First-principles data

NiAl (CsCl-type) Σ9[1-10](221) STGB with Zn on Ni sites, 1.35 solute atoms/nm² / r2SCAN (remark: not checked against measurements; a lower structure may exist) / E_seg (best site, relative to the matching site in bulk NiAl, negative if bound) -0.81 eV